Simulation summary

r2SCAN+rVV10 gives Be₂GeTe₄ (I4̄, no. 82) a ρ_calc of 5.39 g cm⁻³, a formation energy ΔEcp relative to the most competing phases of 38 meV atom⁻¹ and a cohesive energy of 3.37 eV per atom.